## LuAl₂Si₂ (P-3m1), biaxial ε∥ = +1.6%, (0001) plane
r2SCAN results
softest optical mode frequency at q = 0 (negative if unstable): 147.4 cm⁻¹

## ZrWCoSi₂ (I-4m2), biaxial ε∥ = +1.5%, (110) plane
HSE06 results
remark: doubtful
softest optical mode frequency at q = 0 (negative if unstable): 118.8 cm⁻¹

## ordered AlAs₀.₄Sb₀.₆ (I-4m2)
r2SCAN results
softest optical mode frequency at q = 0 (negative if unstable): 57.81 cm⁻¹
orientation-averaged phonon thermal conductivity at 300 K: 33.92 W/mK
κL perpendicular to c at 300 K: 39.89 W/mK
mean κ_lat of the monoisotopic crystal at T = 300 K: 34.68 W/mK

## Ti₄MoAl (P4/mmm)
PET-MAD-S 1.6 (machine-learned potential) results
softest optical mode frequency at q = 0 (negative if unstable): 112.7 cm⁻¹

## AgTeO (P1), biaxial ε∥ = -1%, (001) plane
PBEsol results
softest optical mode frequency at q = 0 (negative if unstable): 31.17 cm⁻¹

## Y₂PtNi (P4/mmm)
PBEsol results
softest optical mode frequency at q = 0 (negative if unstable): 91.23 cm⁻¹
e-ph resistivity at 300 K (I ∥ ab): 11.22 μΩ-cm
c-axis resistivity due to electron-phonon scattering at 300 K: 11.70 μΩ-cm
electron-phonon interaction constant lambda: 0.340
electron MFP at 300 K: 8.369 nm

## MgGePAs (R3m)
PET-OMat-S (machine-learned potential) results
softest optical mode frequency at q = 0 (negative if unstable): 70.34 cm⁻¹

## CsAgLi2Sn2S4 (Cm), on the lattice of CsKLi2Sn2S4
MACE-MPA-0 (machine-learned potential) results
softest optical mode frequency at q = 0 (negative if unstable): 21.53 cm⁻¹